Computed values

Mg-Zr co-doped h-BN-like AlN (8.33% Mg, 8.33% Zr of cation sites), constrained to be planar, wz (0001) in-plane lattice, ε∥ = -3%, 1 SQS, Al40Mg4Zr4N48 / r2SCAN+rVV10 / average effective coordination number of Al: 3.2 / mean bond length of aluminum atoms: 1.773 Å / average effective coordination number of Mg: 3.5 / mean bond length of magnesium atoms: 1.918 Å / average effective coordination number of Zr: 3.7 / mean bond length of zirconium atoms: 1.973 Å